The (101) surface of NiO (P42/mmc) (9.7 Å film) was studied in PET-OMAD-S (machine-learned potential), where its surface energy equals 1.18 J/m².
Within PBE, a neutral Ti antisite on the Pb site (Ti_Pb) in PbTiO2S (No. 99) (30-atom cell) is found to have a mean radial displacement of the defect's first coordination shell (positive outward) of -0.122 Å and a maximum displacement of a host atom from its unrelaxed position of 0.148 Å.
As substituting for C (next to 3 Si and 1 Ta) in TaSiC2 (P3m1) (1 in 18) was studied in PBE, where its cell length a equals 3.247 Å, its cell parameter along the c axis equals 5.608 Å, its doped-site bond distance d_avg, averaged over the 4 nearest neighbours equals 2.398 Å and its change in cell volume per atom equals 2.750 %.
Within PBEsol, pyrite-type tin dioxide (No. 205) is found to have a formation energy from the elements of -1.70 eV atom⁻¹. When SnO2 (P42/mnm) is measured, the formation enthalpy is -138.1 kcal/mol (291 K).
The (100) surface of Cr2AlAs (P21) (9.3 Å film) was studied in PBEsol (remark: doubtful), where its average nearest-neighbor distance ⟨d_NN⟩ equals 2.394 Å, its vertical distance between the film's topmost and bottommost nuclei equals 8.730 Å and its minimum interatomic distance equals 2.239 Å.
Within PBE+D3, InGaAl6As8 (Imm2) (remark: doubtful: it includes the strain energy of another functional's geometry) is found to have a formation energy from the elements of -0.42 eV atom⁻¹.
Within r2SCAN, B substituting for C (next to 1 Nb and 3 Si) in NbSi2C3 (P3m1) (1 in 12) is found to have a density of states within about 0.4 eV of the Fermi energy of 0.306 states/eV per atom.
Within rev-vdW-DF2, NiAs-type vanadium phosphide is found to have a density of states within about 0.2 eV of the Fermi energy of 0.608 states/eV per atom.
Within PBEsol, the (001) surface of Ni2GeSi (No. 11) (11.3 Å film) is found to have a surface energy of 1.65 J/m².
Within PBEsol, KBiS2 (R-3m) is found to have a formation energy from the elements of -0.84 eV atom⁻¹.
The (010) surface of silver sulphide (No. 63) (14.8 Å film) was studied in r2SCAN, where its electron affinity equals 4.45 eV. As measured, Ag2S (P21/c) has an electron affinity of 3.66 eV.
The (11-20) surface of AlTaCSi (No. 160) (6.1 Å film) was studied in AM05, where its electron work function equals 3.80 eV.
A Ta-for-Ti substitution (Ta_Ti) (site 2 of 2) in tungsten titanium carbide WTi3C4 (No. 166) (1 in 12) was studied in r2SCAN, where its substitution energy equals 0.28 eV.
Within HSE06, the (110) surface of rock-salt CaSe (Fm-3m) (6.3 Å film) is found to have an ionization energy of 4.52 eV.
The (100) surface of molybdenum boride Mo3B2 (No. 127) (6.0 Å film) was studied in PBE, where its average nearest-neighbor distance ⟨d_NN⟩ equals 2.099 Å, its vertical distance between the film's topmost and bottommost nuclei equals 4.721 Å and its minimum interatomic distance equals 1.782 Å.
Within r2SCAN+D3(BJ), HfSnS4 (P-3m1) is found to have a cell length a of 3.640 Å and a cell parameter along the c axis of 11.80 Å.
Within PBEsol, a (010) surface slab of niobium tungsten silicide NbWSi4 (about 12 Å thick ({001} on the underlying tetragonal axes)) is found to have a density of states within about 0.2 eV of the Fermi energy of 0.456 states/eV per atom.
A neutral I monovacancy (V_I) in γ-copper iodide (32-atom cell, I-rich) was studied in PET-OMat-S+D3(BJ) (machine-learned potential), where its formation enthalpy equals 3.00 eV.
A neutral C monovacancy (v_C) (next to 3 Ti and 3 V) in Ti3VSi2C2 (No. 156) (32-atom cell) was studied in PBEsol (remark: doubtful: the average over energy may be far from the value at the Fermi level itself, and can even change the other way), where its density of states within about 0.4 eV of the Fermi energy equals 0.516 states/eV per atom.
Within GW (G0W0 from PBE), hydrophilite (calcium chloride) is found to have a theoretical energy gap of 8.56 eV. Experimentally, it has a band gap of 10.5 eV (single crystal, XPS and quantum yield).
Within optB88-vdW, a Ta-for-Nb substitution (Ta_Nb) in niobium tungsten sulfide NbWS4 (No. 187) (1 in 4) is found to have a density of states within about 0.4 eV of the Fermi energy of 0.355 states/eV per atom.
Within MEAM (force field), the (100) surface of B11 ZrAg (No. 129) (3.4 Å film) is found to have a surface energy of 1.57 J/m².
Within PBE+D3(BJ), a Cr-for-Mo substitution (Cr_Mo) in tungsten molybdenum selenide WMoSe4 (No. 187) (1 in 4) (remark: doubtful) is found to have a substitution energy of 0.74 eV.
Within r2SCAN+rVV10, the (11-20) surface of PbSnSSe (No. 160) (10.7 Å film) is found to have an ionization energy of 4.39 eV.